We ran r²SCAN+rVV10 on Na+Ga co-substituted ZnO in the zinc blende structure (cation site fractions: Na 25%, Ga 25%) (relaxed lattice parameters and positions (zero stress), one Zn24Na12Ga12O48 SQS, no configurational averaging) and found that its mean Bader charge of Zn is 1.27 e, its mean Bader charge of Ga is 1.89 e, its mean Bader charge of Na is 0.85 e and its mean Bader charge of O is -1.32 e.
When N on O's site in amorphous In-Ga-Zn oxide (In:Ga:Zn = 10:1:1) (at an O site originally bonded to In at 2.15 Å, In at 2.15 Å, In at 2.21 Å, In at 2.21 Å) is calculated with DD-PBE0 (remark: a learned potential made the glass; not checked against measurements, and a related check on crystals missed; one site in one model), the transition level below conduction band (+1/-1) is 1.30 eV and the transition level above valence band (+1/-1) is 1.47 eV.
We ran LAK on r²SCAN geometries on an O atom (bonded to 1 In and 3 Zn; 3.54 Å from the defect) at an O vacancy holding one H (charge +1; as H on metal; the missing O was bonded to 2 In and 2 Zn; nearest metals Zn at 1.8 Å, Zn at 2.3 Å, In at 2.5 Å, In at 2.6 Å and Zn at 2.8 Å) in a-InZnO (In:Zn = 1:3) (remark: such values missed their lab check; a learned potential made the glass) and found that its quadrupole coupling C_Q of ¹⁷O is -2.34 MHz.
We ran binary-encounter-Bethe (BEB) theory on Hartree-Fock orbitals with an ωB97M-V threshold on gaseous Hf(CH2tBu)Cl3 (name: trichloro(neopentyl)hafnium) (remark: not checked against measurements; Hartree-Fock's electronic state may differ from DFT's) and found that its electron-impact ionization rate coefficient (Maxwellian electrons, kT = 2 eV) is 3.5e-16 m³/s, its electron-impact ionization rate coefficient (Maxwellian electrons, kT = 3 eV) is 3.6e-15 m³/s, its electron-impact ionization rate coefficient (Maxwellian electrons, kT = 5 eV) is 2.8e-14 m³/s and its electron-impact ionization rate coefficient (Maxwellian electrons, kT = 10 eV) is 1.6e-13 m³/s.